First-principles data

Crystal, System, Functional, Remark, Result
"initially bare monoclinic HfO2(-111), then modified (added HF: 3.1 per nm²)", "recoil ejection of HfF from the surface, kick along the outward normal to the group HfF as a whole, which has 5 Hf-O bonds to the surface and whose Hf lies 2.23 Å below the highest atom, 1.31 nm² cell at 0 K, one trajectory after a recoil of 25.49 eV, the departing fragment being the kicked atoms with any ligands that hung on them, less any that have broken away", r2SCAN molecular dynamics, -, M_frag (atomic spheres) at 10.3 fs 0.00 μB; M_frag (atomic spheres) at 22.3 fs 0.00 μB; M_frag (atomic spheres) at 32.8 fs 0.00 μB; M_frag (atomic spheres) at 46.3 fs 0.00 μB; M_frag (atomic spheres) at 61.3 fs 0.00 μB; M_frag (atomic spheres) at 77.8 fs 0.00 μB
reconstructed a-Al₂O₃ surface with F, "recoil ejection of AlF from the surface, single trajectory, E_recoil = 21.05 eV, AlF with its bridging ligands kicked collectively along the outward normal, 4 Al–O + 1 Al–F + 1 F–Al bonds to the surface, Al depth 2.99 Å below the top atom, cell area 1.11 nm², 0 K, leaving fragment = kicked atoms + ligands still attached − any lost", r2SCAN molecular dynamics, a learned potential made the glass, M_frag (atomic spheres) at 5.82 fs 0.00 μB; M_frag (atomic spheres) at 12.01 fs 0.00 μB; M_frag (atomic spheres) at 17.57 fs 0.00 μB; M_frag (atomic spheres) at 24.92 fs 0.00 μB; M_frag (atomic spheres) at 33.44 fs 0.00 μB; M_frag (atomic spheres) at 44.22 fs 0.14 μB